Calculated properties

[DFT-r2SCAN] Ga3Mg in Pm-3m: states at the Fermi level = 0.30 per eV per atom
[DFT-r2SCAN] Sc12CuIn3 in P4/mmm: states at the Fermi level = 0.74 per eV per atom
[DFT-r2SCAN] PuNi2K2S4 in C2/m: states at the Fermi level = 0.45 per eV per atom
[DFT-r2SCAN] HgNi2Gd in Pmma: states at the Fermi level = 0.66 per eV per atom
[DFT-r2SCAN] Ba2InGa3Sn4 in P-4m2: states at the Fermi level = 0.34 per eV per atom
[DFT-r2SCAN] CoTiSi in P2_1/m: states at the Fermi level = 0.40 per eV per atom
[DFT-r2SCAN] ZnPd14As in Amm2: states at the Fermi level = 1.03 per eV per atom
[r2SCAN+rVV10] Bi6Y5Ca in C2/m: states at the Fermi level = 0.20 per eV per atom
[DFT-r2SCAN] Pt2Rh2Ru in Immm: states at the Fermi level = 1.23 per eV per atom
[r2SCAN+rVV10] UNI in P4/nmm: states at the Fermi level = 0.48 per eV per atom
[DFT-r2SCAN] Au3Rh3Sc2 in Pmmm: states at the Fermi level = 0.84 per eV per atom
[DFT-r2SCAN] Ag4Sr3Ba2 in P2_1/c: states at the Fermi level = 0.64 per eV per atom
[r2SCAN+rVV10] NdSb (neodymium monoantimonide) in P4/mmm: states at the Fermi level = 0.30 per eV per atom
[r2SCAN+rVV10] AgSbTe in C2/m: states at the Fermi level = 0.33 per eV per atom
[DFT-r2SCAN] CoTi3Hf3As2 in P-62m: states at the Fermi level = 0.76 per eV per atom
[r2SCAN+rVV10] Na3SrEu2Sb3 in Amm2: states at the Fermi level = 0.014 per eV per atom